DFT results

Crystal	Space group	Case	Functional	Remark	Formation energy with Fermi level in mid gap [eV]	Most stable charge with Fermi level in mid gap [e]	Formation energy with Fermi level at valence band top (charge +1) [eV]	Formation energy with Fermi level at valence band top (charge 0) [eV]
rhombohedral BaTiO3	R3m	Er on Ba's site, with the pure elements as reservoirs	hybrid DFT (HSE06)	the guest's 4f shell is frozen; not checked against measurements	-1.43	1	-3.51	0.06